At the PET-OMAD-S (machine-learned potential) level, Sn5S4Se (R-3m) shows a K0 of 59 GPa.
According to PET-MAD-S 1.6 (machine-learned potential), In3PAs2 (No. 186) has an arithmetic mean of the Voigt and Reuss shear moduli of 27.32 GPa, an aggregate Young's modulus Y (VRH) of 71.00 GPa, a C11 of 97.38 GPa, a C12 of 44.17 GPa, a C13 of 32.64 GPa and a C33 of 117.2 GPa.
At the HSE06 hybrid DFT level, NaZr2AsTe2 (No. 166) (remark: without LO-TO splitting) shows a highest Γ-point phonon frequency of 255 cm⁻¹.
According to r2SCAN+D3(BJ), SbPTeSe2 (No. 8) has a mass per unit volume of 5.289 g/cm³, an average nearest-neighbor distance of 2.540 Å, a lattice constant a of 14.09 Å, a unit-cell parameter b of 3.909 Å, a c lattice constant of 10.06 Å and a β angle of the conventional unit cell of 96.33 deg.
According to r2SCAN meta-GGA, VFe4AlSi2 (No. 166) (under biaxial strain of -2.25% in the (10-10) plane) (remark: without LO-TO splitting) has a highest Γ-point phonon frequency of 428 cm⁻¹.
According to r2SCAN meta-GGA, CdTiSeO6 (No. 149) has an average volume per atom of 12 Å³ per atom.
According to r2SCAN meta-GGA, Rb2AuAs (Cmcm) has an electron band mass of 0.38 m_0.
According to PBEsol+D3(BJ), CdHgZn2S4 (No. 111) has a calculated smallest direct gap of 0.980 eV.
According to DFT-LDA, Na2MoBr6 (R-3) has a calculated energy band gap of 0.0 eV.
At the r2SCAN meta-GGA level, CsSiH2 (No. 5) shows an electron band mass of 0.52 m_0.
According to r2SCAN+D3(BJ), Ca3STe2 (P-3m1) has a calculated energy band gap of 1.8 eV.
According to HSE06 hybrid DFT, BaPt2Zn2 (No. 139) (remark: without LO-TO splitting) has a highest Γ-point phonon frequency of 165 cm⁻¹.